La4Au3Ag in #25 / PBEsol / ρ 9.719 g/cc / average nearest-neighbor distance 3.095 angstrom / length of lattice vector a 3.944 angstrom / b-axis length 4.773 angstrom / length of lattice vector c 11.38 angstrom / mean Ag-site bond distance (CN = 9) 3.146 angstrom